platinum hafnium sulfide (PtHf₁₁S₂₄) (space group P3̄1m, no. 162), temperature: 300 by Boltzmann equation in PET-OMAD, on a structure that the potential relaxed and DFT didn't => share of the heat-carrying phonons' scattering that is by four-phonon collisions at 300 K by the Boltzmann equation in a learned potential 8.6 %, free path beyond which half of the heat is carried at 300 K by the Boltzmann equation in a learned potential 38.4 nm, lattice thermal conductivity along a at 300 K by the Boltzmann equation in a learned potential 2.99 W/(m K), lattice thermal conductivity along b at 300 K by the Boltzmann equation in a learned potential 2.99 W/(m K), lattice thermal conductivity along c at 300 K by the Boltzmann equation in a learned potential 0.98 W/(m K)
copper palladium oxide (CuPd₂O₃) (space group P4₂/mmc, no. 131), temperature: 300 by Boltzmann equation in PET-MAD, on a structure that the potential relaxed and DFT didn't => share of the heat-carrying phonons' scattering that is by four-phonon collisions at 300 K by the Boltzmann equation in a learned potential 8.1 %, free path beyond which half of the heat is carried at 300 K by the Boltzmann equation in a learned potential 120.9 nm, lattice thermal conductivity along a at 300 K by the Boltzmann equation in a learned potential 27.65 W/(m K), lattice thermal conductivity along b at 300 K by the Boltzmann equation in a learned potential 27.65 W/(m K), lattice thermal conductivity along c at 300 K by the Boltzmann equation in a learned potential 37.87 W/(m K)
magnesium cadmium sulfide (Mg₃Cd₅S₈) (space group R3m, no. 160), temperature: 300 by Boltzmann equation in PET-MAD, on a structure that the potential relaxed and DFT didn't => share of the heat-carrying phonons' scattering that is by four-phonon collisions at 300 K by the Boltzmann equation in a learned potential 21.1 %, free path beyond which half of the heat is carried at 300 K by the Boltzmann equation in a learned potential 34.4 nm, lattice thermal conductivity along a at 300 K by the Boltzmann equation in a learned potential 8.93 W/(m K), lattice thermal conductivity along b at 300 K by the Boltzmann equation in a learned potential 8.93 W/(m K), lattice thermal conductivity along c at 300 K by the Boltzmann equation in a learned potential 4.00 W/(m K)
ZnIn3SnP5 (space group C222), temperature: 300 by Boltzmann equation in PET-MAD, on a structure that the potential relaxed and DFT didn't => share of the heat-carrying phonons' scattering that is by four-phonon collisions at 300 K by the Boltzmann equation in a learned potential 23.3 %, free path beyond which half of the heat is carried at 300 K by the Boltzmann equation in a learned potential 379.8 nm, lattice thermal conductivity along a at 300 K by the Boltzmann equation in a learned potential 28.62 W/(m K), lattice thermal conductivity along b at 300 K by the Boltzmann equation in a learned potential 35.15 W/(m K), lattice thermal conductivity along c at 300 K by the Boltzmann equation in a learned potential 36.13 W/(m K)